Computed values

Zn$_2$MgAsClI$_2$ (Pm, monoclinic) by r2SCAN (remark: without LO-TO splitting) -> top optical phonon 304 cm⁻¹
La2HfZrGe2 (Immm) by PET-OMat-S (machine-learned potential) (remark: without LO-TO splitting) -> top optical phonon 182 cm⁻¹
LuLiCs$_2$Cl$_6$ (Fm$\bar{3}$m, cubic) by DD-r²SCANH -> theoretical band gap 8.54 eV
ordered YTe$_{0.5}$Se$_{0.5}$ (R3m, rhombohedral), uniaxial strain ∥ [11$\bar{2}$0]: -1.5% by r²SCAN+SOC -> density of states within about 0.2 eV of the Fermi level 0.181 states/eV per atom
Sr2CaMg3 (P4/mmm) by PBEsol -> resistivity at 300 K 20.0 μΩ cm
cubic spinel Zn$_2$GeO$_4$ by PBEsol -> highest zone-centre vibration of the computed cell 722.4 cm⁻¹
Ti5Ir (P4/mmm) by r2SCAN -> lowest optical phonon at the zone centre (negative if imaginary) 108.9 cm⁻¹
BiInK$_2$I$_6$ (R$\bar{3}$, rhombohedral) by PET-MAD-S 1.6+D3(BJ) (machine-learned potential) (remark: without LO-TO splitting) -> top optical phonon 116 cm⁻¹
AlSc$_5$YN$_7$ (R3m, rhombohedral), under uniaxial strain of -3% in the [1$\bar{1}$00] direction, other dimensions fixed by PBEsol (remark: without LO-TO splitting) -> top optical phonon 685 cm⁻¹
CoV (Pm-3m) by rev-vdW-DF2 -> theoretical band gap 0.00 eV
GaNiIrBa (R3m, rhombohedral) by PBEsol -> energy of formation -0.29 eV per atom
Al$_4$InN$_4$As (R3m, rhombohedral) by r2SCAN (remark: without LO-TO splitting) -> top optical phonon 771 cm⁻¹
PbCu$_2$Cl$_6$ (R3, rhombohedral) by HSE06+D3(BJ) (remark: doubtful) -> theoretical band gap 0.88 eV
VGaO$_4$ (C2/m, monoclinic), in the AlVO$_4$ lattice by PBEsol -> theoretical smallest direct gap 2.428 eV
CaMnCr4Se8 (F-43m) by B3PW91 -> net moment 1.21 μB per atom
AlGaNAs (P3m1, trigonal), external pressure of 9 GPa by r2SCAN -> resistivity from phonons at 300 K (in the basal plane) 37.67 μΩ cm, resistivity from phonons at 300 K (along c) 49.60 μΩ cm, electron-phonon coupling constant λ 0.265, electrons' mean free path at 300 K 18.12 nm